Computed values

| compound | space group | functional | remark | formation energy [eV per atom] |
|---|---|---|---|---|
| Ti4AuC2Sb | P-6m2 | r²SCAN+SOC | doubtful: it includes the strain energy of another functional's geometry | -0.78 |
| ordered MgS0.5Se0.5 | Pmmn | r2SCAN | - | -1.56 |